Computed values

Substitutional O on the N site in Ga2 Mg1 N4 Si1 (space group I4̄2m, tetragonal) was studied in r2SCAN with HSE06 band edges (remark: further charges may be stable), where its number of unpaired spins in charge state +1 equals 0.00 and its number of unpaired spins in charge state 0 equals 1.
Within r²SCAN, the (011̄1) face of Ba3 Ca1 O9 Ru2 (space group P3̄m1, trigonal) (top layer Ba (out of Ba₃O), then O, from the bulk band edges) is found to have an electron affinity (EA) of 2.22 eV.
Within r²SCAN, substitutional N on the Te site next to substitutional N on the Te site in zinc-blende ZnTe is found to have a binding energy of the complex (energy cost of separating the pair) for N_Te⁻ + N_Te⁻ → (N_Te-N_Te)²⁻ of -0.63 eV.
Substitutional P on the S site in C2 Ca1 N2 S2 (space group C2/c, monoclinic) (Δμ from equilibrium with the host's decomposition products) was studied in r2SCAN with HSE06 band edges, where its E_form (E_F at midgap) equals 3.24 eV.
Within r²SCAN, the (100) face of Fe1 Sc3 Si3 (space group C2/m, monoclinic) (top layer a half-occupied layer of Sc, then a half-occupied layer of Si, a half-occupied layer of Si, a half-occupied layer of ScFe, a half-occupied layer of ScFe, a half-occupied layer of Si, Si, Sc, a half-occupied layer of Si, a half-occupied layer of Sc and Sc) is found to have a shift of the outer Sc atoms toward the vacuum, relative to the slab midplane of -0.23 angstrom.
Within r2SCAN+U, the (010) face of B1 H2 Mn2 Na1 O11 Si3 (space group P1̄, triclinic) (top layer O, then 2 O, from the bulk band edges) is found to have an IP of 5.47 eV.
Within r2SCAN+rVV10 with HSE06 band edges, substitutional Te on the I site in I1 Se4 Tc3 (space group P2₁/c, monoclinic) (under the most favorable growth conditions for the defect) is found to have an E_form (E_F at midgap) of 0.09 eV.
Within r2SCAN with HSE06 band edges, a Pt interstitial defect in Mg1 O1 (space group Fm3̄m, cubic) (remark: further charges may be stable) is found to have a number of unpaired spins in charge state +4 of 0.00, a number of unpaired spins in charge state +2 of 0.00, a number of unpaired spins in charge state +1 of 1 and a number of unpaired spins in charge state 0 of 0.00.